Calculated properties

Formula	Space group	Functional	Computed bandgap [eV]
CsK2NaAu2As2	Pm	DFT (LDA)	0.48